DFT results

Formula  Space group  System  Functional  Relative volume change [%]
Al2LuO6Y  I-42m  pressure: 5 GPa  PBE  -2.406
InPbS  R-3m  pressure: 2 GPa  rev-vdW-DF2  -5.564
CdHgTe2  P-4m2  at 4 GPa  PBEsol  -7.625
BaCuO4Zr  I4mm  pressure: 8 GPa  PBEsol  -4.846